Calculated properties

At the DFT-HSE06 level, tetragonal YTi₂Ge₂ in I4/mmm (remark: without LO-TO splitting) shows a highest phonon wavenumber at q = 0 (without LO–TO splitting) of 309 cm^-1.
At the r2SCAN-L level, tetragonal ScRhCu₂ in I4/mmm shows a DOS within ~0.2 eV of EF of 0.330 states/eV per atom and a mean Fermi speed of 4.609 10⁵ m/s.